Calculated properties

a cobalt hexafluorozirconate(01-12) slab (R-3m, no. 166) (terminated by half a layer of F, with CoZrF4 beneath, from the bulk band edges) was studied in r²SCAN+U, where its electron affinity equals 4.09 eV.
Within DFT-r2SCAN, a NaNbN2(10-17) slab (R-3m, no. 166) (terminated by half a layer of Na, with N beneath, from the bulk band edges) is found to have an electron affinity of 1.95 eV.
Within DFT-r2SCAN, a NaSr3SbO6(11-20) slab (R-3c, no. 167) (terminated by 2 Sr, with 2 O beneath, from the bulk band edges) is found to have an electron affinity of 0.31 eV.
Within DFT-HSE06, a Ba4P2O(101) slab (I4/mmm, no. 139) (terminated by half a layer of BaO, with Ba beneath, from the bulk band edges) is found to have an electron affinity of 1.05 eV.
an AuAlSe2(010) slab (Ibam, no. 72) (Se-terminated, with AuAl beneath, from the bulk band edges) was studied in r²SCAN+rVV10, where its electron affinity equals 3.37 eV.
The (100) surface of Ba5ZrN4F2 (Amm2) (ending in half a plane of BaF2 over Ba2N, from the bulk band edges) was studied in DFT-HSE06, where its electron affinity equals 0.30 eV.
Within DFT-HSE06, the (110) surface of Sr4SnSe5 (I4) (ending in SrSe over SrSe, SrSe and SrSe, from the bulk band edges) is found to have an electron affinity of 1.82 eV.
a Cu2InAlS4(101) slab (I-4, no. 82) (S-terminated, with Al beneath, from the bulk band edges) was studied in DFT-HSE06, where its electron affinity equals 4.15 eV.